compound & space group & system & theory & result \\
\hline
YTcRu & Amm2 & (001) surface & r2SCAN & surface energy γ 2.0 J/m2 \\
MgMn$_2$Se$_2$S & P3m1 & - & r2SCAN & net magnetic moment μ 0.0 Bohr magnetons per atom \\